DFT results

We ran r2SCAN on Ca2IrNiO6 (space group #14) and found that its splitting of the conduction edge between the spins is 1.60 eV.
When CoMnO7P2 (space group #5) is calculated with r2SCAN, the splitting of the conduction edge between the spins is 0.00 eV.
We ran r²SCAN+rVV10 on F5FeMn2O (space group #8) and found that its splitting of the conduction edge between the spins is 2.05 eV.
When CrCsF3 (space group #152) is calculated with r²SCAN+U, the splitting of the conduction edge between the spins is 1.65 eV.
We ran r2SCAN on spinel cadmium chromium selenide (space group #227) and found that its splitting of the conduction edge between the spins is 0.09 eV.
We ran r²SCAN+rVV10 on Cr2I2S (space group #70) and found that its splitting of the conduction edge between the spins is 0.41 eV.
When CaCl12Cr3Cs4 (space group #204) is calculated with r2SCAN, the splitting of the conduction edge between the spins is 1.85 eV.
We ran r²SCAN+rVV10 on Lu2MnSe4 spinel and found that its splitting of the conduction edge between the spins is 0.00 eV.
When ilmenite-type MnNiO3 is calculated with r2SCAN, the splitting of the conduction edge between the spins is 0.23 eV.
When CsCrCl3 (cesium chromium trichloride) (space group #15) is calculated with r2SCAN, the splitting of the conduction edge between the spins is 0.00 eV.
We ran r²SCAN+rVV10 on O4TaV (space group #14) and found that its splitting of the conduction edge between the spins is 0.00 eV.